We ran r²SCAN+rVV10 on the band of the wag of CH2 bonded to two C (mixed with the twist of CH2 bonded to C and N; rock of CH2 bonded to C and N; the lower in wavenumber of 2 such; one mode per cell) at the reacting site after the step O-H* + SiMe3(NC4H8) → O-SiMe2(NC4H8)* + CH4 on α-cristobalite SiO2(101) with a single-silanol density of 4.9 nm⁻² (1.6 nm² surface cell) (remark: the product may have lower forms) and found that its share of the named motion in the band is 32 %.